Computed values

## V5Si in Cmmm, at 1.5 GPa
DFT-PBEsol results
cell volume per atom: 13 A^3/atom

## Cd1 Mg1 S1 Te1 in R3m, No. 160, biaxially strained by +1% in the (0001) plane
PET-OMAD-S (machine-learned potential) results
ΔE vs. the undeformed cell: 1.590 meV/atom
mean in-plane stress σ<sub>∥</sub> (positive = tensile): 0.866 GPa

## Cd3 Hg1 Te6 Zn2 in P3m1, No. 156, at 0.5 GPa
PET-OMat-S (machine-learned potential) results
cell volume per atom: 34 A^3/atom

## Ca1 Si1 Sr1 in F-43m, No. 216
hybrid DFT (HSE06) results
remark: without LO-TO splitting
highest phonon wavenumber at q = 0 (without LO–TO splitting): 205 cm^-1

## C3 Ca3 Se1 in P-6m2, No. 187
SevenNet-l3i5 (machine-learned potential) results
remark: without LO-TO splitting
highest phonon wavenumber at q = 0 (without LO–TO splitting): 1752 cm^-1

## Ag1 I2 K2 O1 Rb1 in I4mm, No. 107
r2SCAN+D3(BJ) results
remark: doubtful
m<sub>h</sub>* (harmonic average over directions): 2.683 m_e

## Ge2 Pd1 Zr1 in P4/nmm, No. 129
DFT (r2SCAN) results
phonon contribution to the basal-plane electrical resistivity at 300 K: 36.32 micro-ohm cm
ρ<sub>ph</sub>(300 K) along c: 58.17 micro-ohm cm
electron-phonon coupling strength λ: 0.449
electron mean free path at 300 K: 5.001 nm

## As8 Mg1 Sn4 Zn3 in P1, No. 1
DFT-PBEsol results
cell volume per atom: 26 A^3/atom

## Au1 Zn1 Zr2 in P4mm, No. 99
DFT (r2SCAN) results
cell volume per atom: 19 A^3/atom

## Li3 O4 Rh1 in Cmmm, No. 65
DFT-PBEsol results
cell volume per atom: 9 A^3/atom

## Au3 Ca2 Ga1 in Pmm2, No. 25
PET-OMAD-S (machine-learned potential) results
lowest zone-centre optic mode frequency (negative when imaginary): 48.35 cm^-1

## Pd1 S1 in P4<sub>2</sub>/mmc, No. 131
PBEsol+DMFT results
maximum dynamically screened moment of a d shell in the paramagnetic state: 0.005 Bohr magnetons
largest unscreened (instantaneous) d-shell local moment: 0.842 Bohr magnetons

## Cu2 Mg1 Se4 Si1 in I-42m, No. 121
DFT (r2SCAN) results
theoretical bandgap: 1.2 eV

## ordered Sn<sub>0.25</sub>Si<sub>0.75</sub> in P-4m2, No. 115, -3% uniaxial deformation along [100]
PBEsol on HSE06 bands + SOC results
remark: doubtful
directionally averaged electron mobility at 300 K: 1767 cm²/(V s)
longitudinal electron mobility (parallel to stress, 300 K): 1156 cm²/(V s)
average μ<sub>e</sub> perpendicular to the stress direction at T = 300 K: 2072 cm²/(V s)
μ<sub>h</sub> (300 K, directional average): 1811 cm²/(V s)
hole mobility parallel to the applied stress at 300 K: 3670 cm²/(V s)
300 K mobility of holes averaged over directions perpendicular to the stress: 881.6 cm²/(V s)

## Sb1 Zr2 in I4/mmm, No. 139
DFT-PBEsol results
average DOS within approximately ±0.4 eV of the Fermi level: 0.684 states/eV per atom

## Al3 As1 P2 in P-4m2, No. 115, at 1 GPa
DFT (r2SCAN) results
remark: without LO-TO splitting
highest phonon wavenumber at q = 0 (without LO–TO splitting): 480 cm^-1

## Ba6 S2 Se6 Zr1 in I4/mmm, No. 139
DFT-PBEsol results
enthalpy of formation: -1.9 eV atom⁻¹

## ordered Sn<sub>0.5</sub>Si<sub>0.5</sub>O<sub>2</sub> in P-42<sub>1</sub>m, No. 113
DFT (r2SCAN) results
remark: doubtful: two programs disagree under PBEsol
direction-averaged lattice contribution to the thermal conductivity at 300 K: 15.32 W/m-K
basal-plane (⊥ c) lattice thermal conductivity at T = 300 K: 13.64 W/m-K
direction-averaged lattice contribution to the thermal conductivity at 300 K with every element isotopically pure: 15.71 W/m-K

## MgCdSe2 in I-42d
DFT-PBEsol results
remark: without LO-TO splitting
highest phonon wavenumber at q = 0 (without LO–TO splitting): 288 cm^-1

## HgIn4P4Se in R3m
DFT (r2SCAN) results
density: 5.428 g/cm3
⟨d<sub>NN</sub>⟩: 2.545 Å
unit cell dimension a: 4.196 Å
cell parameter along the c axis: 51.92 Å
⟨d<sub>NN</sub>⟩ (P site, 4-fold coordination): 2.555 Å

## Li2 Na2 O4 Sn1 in C2/m, No. 12, +3% uniaxial deformation along [100]
DFT-PBEsol results
total (electronic + ionic) dielectric constant: 8

## Na1 Sb1 Sr1 in F-43m, No. 216
DFT-PBEsol results
theoretical bandgap: 1.6 eV

## Bi1 Cd1 F6 Rb1 in P312, No. 149
r2SCAN0 results
theoretical bandgap: 7.0 eV

## Ag1 Rh2 Sc3 in P4/mmm, No. 123
hybrid DFT (HSE06) results
theoretical bandgap: 0.0 eV

## Mn1 O1 Zr3 in Pm-3m, No. 221
PET-OMat-S (machine-learned potential) results
incompressibility: 125 GPa

## As1 F6 Tl1 in R-3, No. 148
hybrid DFT (HSE06) results
cell volume per atom: 17 A^3/atom

## Cd1 S1 Se1 Sr1 in R3m, No. 160
PET-OMat-S+D3(BJ) (machine-learned potential) results
lowest zone-centre optic mode frequency (negative when imaginary): 80.78 cm^-1

## A15 Nb<sub>3</sub>Au
PET-MAD-S 1.6 (machine-learned potential) results
lowest zone-centre optic mode frequency (negative when imaginary): 47.38 cm^-1

## InGa5Sb6 in P31m
hybrid DFT (HSE06) results
theoretical minimum vertical band gap: 0.518 eV

## Cu1 Ni4 Zr1 in F-43m, No. 216
DFT-PBEsol results
cell volume per atom: 12 A^3/atom

## SrCa3Cl8 in Pm-3m
DFT-PBEsol results
total (electronic + ionic) dielectric constant: 10

## Cd1 Pb1 Sb2 in I-42d, No. 122, lattice fixed to that of CdSnSb<sub>2</sub>
DFT-PBEsol results
average DOS within approximately ±0.2 eV of the Fermi level: 0.111 states/eV per atom